Computed values

PBEsol gives galena (lead sulphide) (remark: doubtful: it includes the strain energy of another functional's geometry) a heat of formation of -0.55 eV/atom. As measured, it has a formation enthalpy of -100.4 kJ/mol (298 K).

PET-OMat-S (machine-learned potential) predicts that PdSe (P42/m) has a heat of formation of -0.33 eV/atom.